First-principles data

Calculations on an O atom (bonded to 1 In and 3 Zn; 3.16 Å from the defect) at an O vacancy (charge +2; the missing O was bonded to 4 Zn; nearest metals Zn at 2.2 Å, Zn at 2.2 Å, Zn at 2.3 Å, Zn at 2.6 Å and In at 2.9 Å) in amorphous In-Zn oxide (In:Zn = 1:5) with HSE06 on r2SCAN geometries (remark: such values missed their lab check; a learned potential made the glass) yield a quadrupole coupling C_Q of ¹⁷O of 2.79 MHz.
With HSE06, we obtain for tin substituting for hafnium paired with sulfur substituting for oxygen (Sn_Hf–S_O) in m-HfO2 (in its lowest form at each charge) (remark: not checked against measurements) a lowest principal value of the elastic dipole (positive if it expands the crystal) (charge 0) of 1.7 eV, a middle principal value of the elastic dipole (positive if it expands the crystal) (charge 0) of 16.7 eV and a highest principal value of the elastic dipole (positive if it expands the crystal) (charge 0) of 20.2 eV.